compound & space group & system & functional & remark & result & lab value \\
\hline
orthorhombic Ba$_2$LaF$_7$ & Immm, no. 71 & - & PBE0 & - & magnetic moment 0.0 μB per atom & - \\
orthorhombic CrRu & Pmma, no. 51 & double counting: fixed, bands: r2scan, kelvin: 600 & r2SCAN+DMFT at 600 K with a fixed double counting & - & magnetic ions' share of the states at the poorer edge of the gap by DMFT, taken as 0 if there is no gap or a wide band sets it 0.00 % & - \\
monoclinic Ag$_{10}$W$_3$O$_{14}$ & P2, no. 3 & - & HSE06 & - & volume 16 Å³ per atom & - \\
orthorhombic YCoGe$_2$ & Cmcm, no. 63 & - & the RPA on formation and cohesion (on r2SCAN's orbitals) & - & cohesive energy by the RPA 4.70 eV per atom & - \\
hexagonal Ni$_3$PdSb$_3$ & P6$_3$/mmc, no. 194 & - & r2SCAN+rVV10 & - & formation energy -0.1 eV per atom & - \\
triclinic Sb$_3$Te$_7$ & P1, no. 1 & - & r2SCAN+rVV10 & - & calculated least direct gap 0.70 eV & - \\
Sr3NiO4 & Pnnm & - & r2SCAN+U & - & magnetic moment 0.0 μB per atom & - \\
Tl3GaSb4 & Pm & - & r2SCAN+rVV10 & - & volume 30 Å³ per atom & - \\
AgBi3 & P21/m & - & r2SCAN+rVV10 & - & formation energy 0.0 eV per atom & - \\
monoclinic NbVO$_4$F$_2$ & P2$_1$/c, no. 14 & - & r2SCAN+rVV10 & - & formation energy -2.9 eV per atom & - \\
rhombohedral Ti$_{15}$FeC$_{15}$N & R$\bar{3}$m, no. 166 & - & r²SCAN & - & shear modulus 197 GPa; Young's modulus 471 GPa & - \\
tetragonal AuAs$_3$(213) surface & I$\bar{4}$2d, no. 122 & - & r2SCAN+rVV10 & - & surface energy 0.4 J/m² & - \\
cubic Sc$_6$Os$_7$Al$_8$Si$_8$ & Fm$\bar{3}$m, no. 225 & - & r²SCAN & - & magnetic moment 0.0 μB per atom & - \\
orthorhombic Cr$_2$CoP$_3$ & Pnma, no. 62 & double counting: fixed, bands: pbesol, kelvin: 600 & PBEsol+DMFT at 600 K with a fixed double counting, paramagnetic & - & paramagnet's gap by DMFT 0.0 eV; mass enhancement by DMFT 1.76; electronic heat capacity coefficient γ by DMFT, per formula unit 24.2 mJ/(mol K²); paramagnet's largest lasting local moment along one axis by DMFT 0.81 μB; largest instantaneous local moment along one axis by DMFT 2.11 μB & - \\
Mn3Ir & I4/mmm & (116) surface & r²SCAN & - & surface energy 2.0 J/m² & - \\
orthorhombic Pt$_2$SnVSe$_6$ & Pnnm, no. 58 & - & r2SCAN+rVV10 & the magnetic order is undecided & largest atomic moment 2.08 μB; magnetisation 0.04 T; size of the spin polarisation at Fermi level 32 %; lead of parallel spins over the best other order -18 meV per magnetic atom & - \\
orthorhombic V$_2$O$_5$ & Imm2, no. 44 & - & r²SCAN & - & formation energy -2.5 eV per atom & V2O5 (Pmmn): formation enthalpy = -380 kcal/mol (298 K) \\
tetragonal VSbO$_4$ & I4$_1$md, no. 109 & - & a test of r2SCAN+U's magnetic order (no splitting calculated) & not an altermagnet & mean altermagnetic splitting in HSE06 0.000 eV & - \\
triclinic CoGaSn$_2$Sb$_3$ & P$\bar{1}$, no. 2 & - & r2SCAN+rVV10 & - & density 6.54 g/cm³; energy above competing phases 152 meV/atom; cohesive energy 3.31 eV/atom; states at Fermi level 0.11 per eV per atom & - \\
tetragonal AlPO$_4$ & I$\bar{4}$, no. 82 & - & diffusion Monte Carlo on cohesion (with LDA's fixed nodes, against r2SCAN) & - & correction by diffusion Monte Carlo to the cohesive energy 0.00 eV per atom & - \\
orthorhombic ScAlP$_2$ & Pnma, no. 62 & - & r2SCAN+rVV10 & - & volume 20 Å³ per atom & - \\
orthorhombic LuCo$_2$Tl & Pmma, no. 51 & - & r2SCAN, harmonic & - & lowest optical phonon at Γ (negative if imaginary) by r2SCAN -75 cm⁻¹; highest phonon at Γ without the LO shift by r2SCAN 285 cm⁻¹; lowest phonon among the waves that double the cell (negative if imaginary) by r2SCAN -76 cm⁻¹; most imaginary phonon (negative, or 0 if there is none) by r2SCAN -76 cm⁻¹; top of the phonon spectrum by r2SCAN 291 cm⁻¹ & - \\
cubic Ti$_3$FeN & Pm$\bar{3}$m, no. 221 & - & PBEsol & - & volume 13 Å³ per atom & - \\
CrSiO3 & Fmmm & - & r2SCAN+U & - & volume 13 Å³ per atom & - \\